{"formula": "ThZnPN", "sg": "R-3m", "xc": "DFT (r2SCAN)", "enthalpy of formation [eV/atom]": -1.35}